Simulation summary

r²SCAN+rVV10 gives C32H34Cl4O6W2 (space group P-1, triclinic) an avg. Bader charge (H) of 0.03 e and an avg. Bader charge (C) of 0.11 e.

r²SCAN + spin-orbit coupling gives Pd14CrGe (space group P4/mmm, tetragonal) an orbital contribution to the Cr magnetic moment with spins oriented along the c axis of 0.028 μ_B and an orbital magnetic moment of chromium with spins along the a axis of 0.033 μ_B.